## NaCl-type SrSe
MS2 results
electron band mass: 0.40 m0

## beta-CoGa, lattice parameters set to CoAl values
PBE results
average DOS within approximately ±0.2 eV of the Fermi level: 0.589 states/eV per atom
mean magnitude of the group velocity on the Fermi surface: 2.833 10⁵ m/s
spin polarisation in the vicinity of the Fermi level: 27.04 %
largest local magnetic moment (spin contribution): 0.111 μ_B